HSE06 gives the V_N-Mg_Si complex in β-silicon nitride (P63/m) (charge -2, spin 1/2, on the N site with 3 Si at a mean 1.73 Å, about Cs symmetry, nucleus: N with 2 Si at 1.66 Å and 1 Mg at 2.00 Å, 3.05 Å from the atom with the most spin) a ¹⁴N principal hyperfine coupling constant (smallest in magnitude) of 6.02 MHz, a ¹⁴N HFC principal value A_ii (second largest in magnitude) of 6.08 MHz, a principal ¹⁴N hyperfine coupling constant of largest magnitude of 8.25 MHz and a core-polarization correction to the ¹⁴N Fermi-contact hyperfine coupling of -0.48 MHz.
HSE06 predicts that the V_N-V_Ga complex in wurtzite gallium nitride (P63mc) (charge +2, spin 1, about Cs symmetry, nucleus: N with 3 Ga at 1.87 to 1.89 Å, 3.39 Å from the atom with the most spin) has a ¹⁴N principal hyperfine coupling constant (smallest in magnitude) of 7.19 MHz, a ¹⁴N HFC principal value A_ii (second largest in magnitude) of 7.64 MHz, a principal ¹⁴N hyperfine coupling constant of largest magnitude of 17.8 MHz and a core-polarization correction to the ¹⁴N Fermi-contact hyperfine coupling of -3.62 MHz.
HSE06 gives the V_Si-O_N complex in sinoite (disilicon dinitride oxide) (charge -2, spin 1/2, about C1 symmetry, nucleus: N with 2 Si at 1.66 Å, with the most spin) a ¹⁴N principal hyperfine coupling constant (smallest in magnitude) of 6.20 MHz, a ¹⁴N HFC principal value A_ii (second largest in magnitude) of 7.64 MHz, a principal ¹⁴N hyperfine coupling constant of largest magnitude of 105 MHz and a core-polarization correction to the ¹⁴N Fermi-contact hyperfine coupling of -32.4 MHz.
HSE06 predicts that the point defect Cl_N in wurtzite aluminum nitride (P63mc) (charge -1, spin 1/2, about Cs symmetry, nucleus: N with 4 Al at 1.87 to 1.92 Å, 3.65 Å from the atom with the most spin, mean of 2 alike) has a ¹⁴N principal hyperfine coupling constant (smallest in magnitude) of 13.1 MHz, a ¹⁴N HFC principal value A_ii (second largest in magnitude) of 13.1 MHz, a principal ¹⁴N hyperfine coupling constant of largest magnitude of 16.6 MHz and a core-polarization correction to the ¹⁴N Fermi-contact hyperfine coupling of -0.80 MHz.